Simulation summary

Crystal; Symmetry; System; measured; Method; Remark; Result
rock-salt lead polonide; -; (001) surface, thickness t = 9.9 Å; -; HSE12s; -; theoretical direct gap Eg,dir 0.788 eV
Sr₂GeNAs; P2₁/m, #11; (010) surface, thickness t = 3.9 Å; -; mBEEF; -; theoretical direct gap Eg,dir 1.089 eV
calcium nitride (Ca₃N₂); P3̄m1, #164; (112̄0) surface, thickness t = 7.7 Å; bulk Ca3N2 (α, anti-bixbyite, Ia-3): band gap = 1.55 eV; PBEsol; -; theoretical direct gap Eg,dir 0.714 eV
sodium chromate (Na₂CrO₄); I4̄2m, #121; -; -; HSE12s; -; theoretical direct gap Eg,dir 4.919 eV
Sn2PtS4Se2; Cm; sheet, 2 layers; -; rVV10; -; theoretical direct gap Eg,dir 1.082 eV
Rb₂CuAuCl₆; I4/mmm, #139; -; -; HSE06; -; theoretical direct gap Eg,dir 1.405 eV
Pb4SSe2Te; P4/mmm; (110) surface, 12.3 Å film; -; r2SCAN; -; theoretical direct gap Eg,dir 1.067 eV
Ag₂TeI₄; I4/m, #87; (100) surface, thickness t = 12.0 Å; -; SCAN+rVV10; -; theoretical direct gap Eg,dir 1.215 eV
AgAsO₃; C2/m, #12; (110) surface, thickness t = 8.2 Å; -; HSE06; -; theoretical direct gap Eg,dir 3.070 eV
KTlCl₄; I4₁/a, #88; (001) surface, thickness t = 7.5 Å; -; r2SCAN; -; theoretical direct gap Eg,dir 3.136 eV
B₂NP; Pmc2₁, #26; -; -; HSE06; -; theoretical direct gap Eg,dir 1.762 eV
cadmium silicon phosphide (CdSiP₂); I4̄2d, #122; (110) surface, thickness t = 6.0 Å; bulk CdSiP2 (I-42d): smallest direct gap = 2.65 eV (298 K); HISS+SOC; -; theoretical direct gap Eg,dir 1.469 eV
cobalt(III) chloride (CoCl₃); C2/m, #12; free-standing 2D crystal, 2 layers thick; -; HSE06; -; theoretical direct gap Eg,dir 3.499 eV
In₂AsBi; I4̄2d, #122; (110) surface, thickness t = 9.2 Å; -; HSE06; -; theoretical direct gap Eg,dir 0.986 eV
Sr₂SnS₃; C2/c, #15; -; -; PBEsol+D3(BJ); -; theoretical direct gap Eg,dir 1.808 eV
In₄AlP₄Sb; I4̄m2, #119; -; -; HSEsol+SOC; -; theoretical direct gap Eg,dir 0.817 eV
NaAlP₂Se₆; C2, #5; -; -; HSE12; -; theoretical direct gap Eg,dir 3.394 eV
CaSnTeO6; P312; (11-20) surface, 5.3 Å film; -; PBEsol; -; theoretical direct gap Eg,dir 1.523 eV
Pb₂CdSeTe₂; C2/m, #12; (110) surface, thickness t = 4.2 Å; -; r2SCAN; -; theoretical direct gap Eg,dir 1.810 eV
MgCd₃Te₄; Cm, #8; (010) surface, thickness t = 6.9 Å; -; HSE06; -; theoretical direct gap Eg,dir 2.763 eV
CsSnFBr₂; P2₁/m, #11; (010) surface, thickness t = 13.1 Å; -; HSE06; doubtful: the cells may differ in a second way, such as a distortion that only some of them made, so their differences needn't come from the stated change; theoretical direct gap Eg,dir 3.968 eV
Ga3Al2P4Sb; R3m; -; -; HISS; -; "theoretical direct gap Eg,dir 1.056 eV; harmonic average of the effective mass of holes over crystal directions 0.228 mₑ"
TiSi₃C₄; Cm, #8; -; -; HSEsol; -; theoretical direct gap Eg,dir 2.975 eV
IrSbS; Pca2₁, #29; (100) surface, thickness t = 6.0 Å; -; PBEsol; -; theoretical direct gap Eg,dir 0.471 eV
Pb₅SSe₂Te₂; Immm, #71; (010) surface, thickness t = 9.3 Å; -; HSE06; -; theoretical direct gap Eg,dir 1.036 eV
SiTe; Cmc21; sheet, 1 layer; -; HSE06+D3; -; theoretical direct gap Eg,dir 1.170 eV
CuAl₂AsSe₂; I4̄m2, #119; -; -; SCAN; -; theoretical direct gap Eg,dir 1.107 eV
MgZnSe₂; Pmc2₁, #26; -; -; MS0; -; theoretical direct gap Eg,dir 2.501 eV
AlSiTe; R3̄m, #166; free-standing 2D crystal, thickness 1 layer; -; LDA+SOC; -; theoretical direct gap Eg,dir 1.822 eV
ZnSi2O5; Cmcm; (001) surface, 14.6 Å film; -; PBEsol; -; theoretical direct gap Eg,dir 3.072 eV
K₂PbSnAs₂; P3m1, #156; (112̄0) surface, thickness t = 10.5 Å; -; HSE06; -; theoretical direct gap Eg,dir 0.864 eV
HgZn₂Te₃; Imm2, #44; -; -; r2SCAN; -; theoretical direct gap Eg,dir 0.870 eV